DFT results

According to r2SCAN on HSE06 geometries, a tin substitutional on hafnium neighboring a fluorine substitutional on oxygen in m-hafnium dioxide (charge 0, spin 1/2, on the O site with 3 Hf at a mean 2.08 Å, about C1 symmetry, nucleus: O with 3 Hf at 2.12 to 2.22 Å and 1 Sn at 2.32 Å, 2.32 Å from the atom with the most spin) (remark: this charge is never the stable one) has a quadrupole coupling eQVzz/h of ¹⁷O of -0.86 MHz and a net spin on the atom (in its Voronoi cell) of 0.065 electrons.